Calculated properties

compound; space group; system; method; remark; result
RbCu2VS4; Ama2, no. 40; native sulfur interstitial, under the most favorable growth conditions for the defect; r2SCAN with HSE06 band edges; -; formation energy with Fermi level in mid gap 0.90 eV
Rb2AgVS4; Fddd; (001) surface, ending in Rb over 2 S, from the bulk band edges; r2SCAN+rVV10; -; electron affinity 3.07 eV
Pd2MnIn; Fm-3m, no. 225; (100) surface, top layer a half-occupied layer of MnIn, then 2 Pd; r2SCAN; -; work function 3.86 eV
YNi2Al3; P6/mmm, no. 191; dilute Sr dopant; r2SCAN; "it replaces Y; with a chemical potential of -0.92 eV for the replaced atom"; heat of solution from its element 0.54 eV
wurtzite AlN; P63mc; Mg on Al's site next to Zn on Al's site; HSE06; -; "binding energy (positive if they attract) (Fermi level at the valence band's top) 0.17 eV; binding energy (positive if they attract) (Fermi level at mid-gap) -0.62 eV; binding energy (positive if they attract) (Fermi level at the conduction band's bottom) -0.62 eV; binding energy (positive if they attract) (between neutral defects) 0.13 eV"
Cu2Al2Te3S; C2, no. 5; electron self-trapping; r2SCAN+rVV10; no self-trapped carrier was found; trapping energy 0.00 eV
LuTa3O9; P2_1/m, no. 11; (001) surface, top layer 2 O, then Lu, from the bulk band edges; r2SCAN; -; electron affinity 3.55 eV
ordered Hg0.5Zn0.5S; Cm, no. 8; aluminum at the zinc position, on the 2a site, fractional coordinates 0.49, 0, 0.48; r2SCAN with HSE06 band edges; -; "transition level above valence band (+1/0) 1.51 eV; transition level below conduction band (+1/0) 0.01 eV"
W1−xNbx (x = 0.75); Im-3m, no. 229; random solid solution; r2SCAN; -; formation energy -0.01 eV/atom
BaAl2(P2O7)2; P-1, no. 2; carbon at the oxygen position, on the 2i (0.23, 0.64, 0.98) site; r2SCAN with HSE06 band edges; -; "transition level above valence band (+2/+1) 1.64 eV; transition level below conduction band (+2/+1) 5.84 eV; transition level above valence band (+1/0) 3.64 eV; transition level below conduction band (+1/0) 3.83 eV; transition level above valence band (0/-1) 3.85 eV; transition level below conduction band (0/-1) 3.62 eV"
SrBe2N2; I4/mcm, no. 140; native beryllium interstitial, under the most favorable growth conditions for the defect; r2SCAN with HSE06 band edges; further charges may be stable; formation energy with Fermi level in mid gap 0.58 eV
LiNbO3-type LiTaO3; -; tantalum on the lithium site; r2SCAN with HSE06 band edges; further charges may be stable; "unpaired electrons (charge +4) 0.00; unpaired electrons (charge +3) 1; unpaired electrons (charge +2) 0.00"
monoclinic MgWO4; -; cerium at the magnesium position; r2SCAN with HSE06 band edges; further charges may be stable; "unpaired electrons (charge +2) 0.00; unpaired electrons (charge +1) 1; unpaired electrons (charge 0) 2"
Y2Te3; R-3m, no. 166; antimony at the tellurium position, under growth conditions most conducive to the defect, on the 3a site at (0, 0, 0); r2SCAN+rVV10 with HSE06 band edges; -; "formation energy with Fermi level at valence band top (charge +1) 1.80 eV; formation energy with Fermi level at valence band top (charge 0) 1.46 eV; formation energy with Fermi level at valence band top (charge -1) 1.51 eV"
Pb3SnTe4; Pmn2_1, no. 31; (010) surface, top layer 2 Te, then 2 Pb, from the bulk band edges; HSE06; -; ionization potential 4.56 eV
HfMnSi; Pnma, no. 62; (001) surface, top layer Hf, then Si; r2SCAN; -; moment within spheres of topmost atoms (Mn) 3.59 μB
Al3.778Bi0.222C3; R-3m, no. 166; random solid solution; r2SCAN; The cell didn't keep the structure that is given, since its atoms moved up to 1.0 Å from their sites, so its values are those of a distorted form; volume 12.0 Å³/atom
Sr4Nb2O9; P6_3/m, no. 176; lithium at the strontium position, 4f position, fractional coordinates 1/3, 2/3, 0.14; HSE06; -; "transition level above valence band (+1/-1) 1.27 eV; transition level below conduction band (+1/-1) 4.15 eV"
SbSe2; C2/m; (001) surface, ending in Se over Sb, from the bulk band edges; HSE06; -; electron affinity 3.90 eV
BaPtCl6; C2/c, no. 15; iron at the platinum position, in equilibrium with the host's decomposition products; r2SCAN+rVV10 with HSE06 band edges; -; formation energy with Fermi level in mid gap 1.14 eV
Na2Cu4S3; C2/m, no. 12; missing sulfur atom, Wyckoff position 4i (0.35, 0, 0.46), at the chemical potential limit that most favours the defect; r2SCAN with HSE06 band edges; further charges may be stable; formation energy with Fermi level in mid gap 1.60 eV
Ta2Ni3S8; Pbam; interstitial S, in the growth that favours it most; r2SCAN with HSE06 band edges; -; formation energy with Fermi level in mid gap 0.99 eV
GdNiSb2; P4/nmm; (001) surface, ending in half a plane of Sb over Gd; r2SCAN; -; surface energy 0.80 J/m2
zinc blende Si0.5Ge0.5; -; fluorine–vacancy complex (F_i–v_Si), ordered alloy; HSE06; v_Si–F_i(-2) can rearrange into a lower defect; net spin moment (charge -2) 1 μB